First-principles data

Task: estimate the HSE06+D3 result for ordered In0.5Al0.25Ga0.25S0.25Se0.75 (Cm).
Answer: largest normal-mode wavenumber at the simulation cell's Brillouin-zone center 385.6 cm^-1 and energy relative to the composition-weighted average of In2Ga2SSe3 and In2Al2SSe3 in their Cm forms -4.940 meV per atom

Task: estimate the DD-r2SCANH result for MgCu2SiSe4 (Pmn21).
Answer: computed direct band gap 2.328 eV

Task: estimate the PBEsol result for ZnCrF6 (R-3).
Answer: maximum local spin moment 1.707 μB

In the lab, Cu2CdSnS4 (I-42m) shows a band gap of 1.4 eV (tetragonal).
Task: estimate the HSE06 result for stannite Cu2CdSnS4.
Answer: computed band gap 1.11 eV